Calculated properties

r²SCAN gives SZn [P3m1] a calculated band-gap energy of 2.7 eV. In experiments on SZn (β, F-43m), the band gap is 3.54 eV (300 K).
r²SCAN gives CaNiF6 [R-3] a calculated band-gap energy of 2.2 eV.